Simulation summary

orthorhombic O4 Rb1 Re1 in Pbcn by r²SCAN -> magnetization M 0.0 Bohr magnetons per atom
trigonal Ag14 Ga7 In6 Ir1 O28 in P-3 by HSEsol -> magnetization M 0.0 Bohr magnetons per atom